## W₂ZrSe₈ [P3̄m1, #164]
GFN1-xTB (tight binding) results
G_Hill: 17.27 GPa
isotropic Young's modulus in the Voigt–Reuss–Hill (VRH) scheme: 43.97 GPa
C11: 81.59 GPa
C12: 42.04 GPa
C13: 20.25 GPa

## Ni₃Pd₂Co₃ [P3m1, #156]
MACE-MPA-0 (machine-learned potential) results
G_Hill: 83.08 GPa
isotropic Young's modulus in the Voigt–Reuss–Hill (VRH) scheme: 217.8 GPa
C11: 324.2 GPa
C12: 160.9 GPa
C13: 106.7 GPa
C33: 334.8 GPa

## Ta₆C₃N [R3, #146]
PET-MAD-S 1.6 (machine-learned potential) results
G_Hill: 103.8 GPa
isotropic Young's modulus in the Voigt–Reuss–Hill (VRH) scheme: 271.4 GPa
C11: 354.9 GPa
C12: 154.7 GPa
C13: 183.2 GPa
C33: 363.1 GPa

## Ni₇PtCuFe₃ [Pmmm, #47]
SevenNet-0 (machine-learned potential) results
G_Hill: 52.57 GPa
isotropic Young's modulus in the Voigt–Reuss–Hill (VRH) scheme: 142.7 GPa
Poisson's ratio from the Hill-averaged bulk and shear moduli: 0.357
polycrystalline longitudinal sound velocity: 4.854 km/s
polycrystalline shear wave velocity: 2.291 km/s
θ_D from elastic constants: 339.4 K